Computed values

Task: estimate the r2SCAN+rVV10 result for Ge2WO5 (space group Cc).
Answer: density 5.37 g/cm³, energy above competing phases 94 meV/atom and cohesive energy 5.64 eV/atom

Q: What does r2SCAN give for InN<sub>3</sub>Nb<sub>2</sub> (space group P-6m2) (spin polarisation off)?
A: The density is 7.38 g/cm³, the cohesive energy is 5.69 eV/atom and the states at Fermi level is 0.658 per eV per atom.

Task: estimate the r2SCAN result for CuNi<sub>2</sub> (space group P-3m1).
Answer: density 9.29 g/cm³, energy above competing phases 37 meV/atom, cohesive energy 4.36 eV/atom and states at Fermi level 1.13 per eV per atom

Q: What does r2SCAN+U give for YCo(BO3)2 (space group P2/c)?
A: The density is 4.24 g/cm³.